Simulation summary

compound; system; functional; remark; ¹⁷O C_Q [MHz]
amorphous InGaZnO4; O atom (bonded to 2 In and 1 Ga at 1.80 to 2.13 Å), defect-free, quenched sample 5; HSE06 on r2SCAN geometries; "such values missed their lab check; a learned potential made the glass; the sign means little, as η is near 1"; 4.69